Calculated properties

formula	symmetry	case	method	remark	result
(110) MgF2 surface	-	ligand transfer F* + Al(CH3)3 → CH3* + AlF(CH3)2, which hands CH3 to a top Mg atom (originally bonded to 5 F), 1.58 nm² slab cell	r2SCAN+rVV10	not checked against measurements	adsorption energy before reaction (negative if bound) -1.47 eV; reaction energy (from the separated reactants to the separated products) 1.40 eV
gaseous RhCl(CO)3	-	name: tricarbonylchlororhodium	binary-encounter-Bethe (BEB) theory on Hartree-Fock orbitals with an ωB97M-V threshold	not checked against measurements; Hartree-Fock's electronic state may differ from DFT's	electron-impact ionization rate coefficient (Maxwellian electrons, kT = 2 eV) 3.5e-16 m³/s; electron-impact ionization rate coefficient (Maxwellian electrons, kT = 3 eV) 2.8e-15 m³/s; electron-impact ionization rate coefficient (Maxwellian electrons, kT = 5 eV) 1.8e-14 m³/s; electron-impact ionization rate coefficient (Maxwellian electrons, kT = 10 eV) 9.5e-14 m³/s
gas-phase reaction Cu(iPrCp) → Cu + iPrCp	-	-	a collision-limit estimate on r2SCAN-D4//PBE0-D3(BJ)	not checked against measurements	log10 of an upper bound on the high-pressure rate constant in s⁻¹ (200 °C) -5.8; log10 of an upper bound on the high-pressure rate constant in s⁻¹ (300 °C) -1.9; log10 of an upper bound on the high-pressure rate constant in s⁻¹ (400 °C) 0.9
diamond cubic silicon	Fd-3m	nearest-neighbor Zn_Si–C_Si pair, -1 charge state, S = 1/2, symmetry close to Cs	r2SCAN on HSE06 geometries	-	net spin on all the C atoms 0.01 electrons; net spin on all the Si atoms 0.89 electrons; net spin on all the Zn atoms 0.11 electrons
the reaction Si2H6* → 2 SiH3* on Si-terminated C54-TiSi2(111) precovered with 8.8 Si per nm²	-	1.36 nm² cell	r2SCAN+rVV10//rev-vdW-DF2	the same calculation in rev-vdW-DF2 missed its lab check on clean surfaces' barriers	activation barrier from the adsorbed reactant 0.89 eV; reverse activation barrier from the separately adsorbed products 1.94 eV; energy of the transition state relative to the gas-phase reactant 0.55 eV
amorphous In-Ga-Zn oxide (In:Ga:Zn = 3:1:2)	-	O atom (bonded to 1 Ga and 3 Zn; 2.97 Å from the defect) at an O vacancy (charge 0; the missing O was bonded to 1 In, 1 Ga and 2 Zn; nearest metals In at 1.4 Å, Zn at 1.8 Å, Zn at 2.6 Å, Ga at 3.0 Å and Ga at 3.6 Å)	HSE06 on r2SCAN geometries	such values missed their lab check; a learned potential made the glass	quadrupole coupling C_Q of ¹⁷O -4.46 MHz
the gas-phase protolysis TiI4 + HN(CH3)2 → Ti(N(CH3)2)I3 + HI	-	-	PBE0-D3(BJ)//ωB97X-D3(BJ)	the same calculation in ωB97M-V missed its lab check on activation energies; the saddle lies below the separated products	activation enthalpy at 298 K (from separated reactants, singlet path) 17.1 kJ/mol
(2×2) phase of fcc-site O on Ir(111) at 1/4 ML coverage	-	surface Ir atom (bonded to 9 Ir, and to F of the adsorbate; 1.2 Å below the adsorbate-free surface's top heavy atom) beside reacted CF (split into CO (with O from the slab, on Ir) and F (on Ir)), adsorbed at an areal density of 0.98/nm²	r2SCAN on r2SCAN+rVV10 geometries	other products may be lower	Bader charge of Ir (ground state) 0.33 e; Bader charge of Ir (with the core hole, counting its charge) 0.14 e
copper (111) surface, bare before adsorption, with 4.6 × 10¹⁴ S atoms/cm² adsorbed	-	reaction S(g) → S(surface), 0.66 nm² slab cell	r2SCAN+rVV10	this method missed its lab check	mean reaction energy (from zero up to this coverage) -4.70 eV
cubic gallium phosphide	-	F_i, defect charge -1, concentration 1e20 cm⁻³, carrier-phonon scattering not included	HSE06 (partly with r2SCAN force constants) + T-matrix and Boltzmann transport	the same calculation in r2SCAN missed its lab check on dopants that give free carriers; the defect's scattering is probably a little low	lattice thermal conductivity at 300 K (free paths limited by boundaries to 20 nm) 6.50 W/(m K); lattice thermal conductivity at 300 K (free paths limited by boundaries to 100 nm) 14.1 W/(m K); lattice thermal conductivity at 300 K (free paths limited by boundaries to 1000 nm) 28.4 W/(m K)
gaseous TaCl3(NEtMe)	-	name: trichloro(ethylmethylamido)tantalum	ωB97M-V//ωB97X-D3(BJ)	not checked against measurements	vertical ionization energy 6.97 eV; adiabatic ionization energy 6.44 eV; vertical electron affinity 0.65 eV
gas-phase dissociative electron attachment e⁻ + FeCpCl(CO)2 → FeCl(CO)2 + Cp⁻	-	-	ωB97M-V//ωB97X-D3(BJ)	not checked against measurements; a ground state's spin is unsure	thermochemical threshold energy at 0 K 0.84 eV
HCN(ads) on PtSi(011) (b < a < c setting) with outermost Si layer	-	-	RPBE//rev-vdW-DF2	the same calculation in rev-vdW-DF2 missed its lab check	adsorption energy (negative if bound) -0.76 eV; formation energy (against CH4(g), NH3(g) and H2(g)) 2.44 eV
breakdown of Mo(CH2CHCH2)3(CH2CHCH) already adsorbed on molybdenum (110) into Mo(CH2CHCH2)3* and CH2CHCH*	-	-	r2SCAN+rVV10//rev-vdW-DF2	the same calculation in rev-vdW-DF2 missed its lab check; the barrier may be far too high, as the path may not begin at the reactant's lowest pose; only an estimate, as no saddle converged	activation barrier from the adsorbed reactant 1.68 eV
TiAl3	I4/mmm	N trapped at a vacancy of Al, the lowest of the inequivalent Al sites, N next to 3 Al and 2 Ti	DFT-r2SCAN	-	Bader charge of N -2.21 e; Bader volume of N 15.2 Å³
amorphous multicomponent oxide with In, Ga and Zn cations in a mole ratio of 2:1:1	-	In atom (bonded to 5 O; 3.91 Å from the defect) at interstitial H (charge -1; as a hydroxyl; nearest metals In at 2.8 Å, In at 2.8 Å, In at 2.9 Å, In at 3.0 Å and In at 3.1 Å)	DFT-r2SCAN	such values missed their lab check, which had only other elements; a learned potential made the glass; it may ionize in a larger cell; metals trap two of the electrons, and in HSE06 such forms are almost never as stable as charge +1; includes a lasting rearrangement of the glass	quadrupole coupling C_Q of ¹¹⁵In 197 MHz; field-gradient asymmetry η 0.60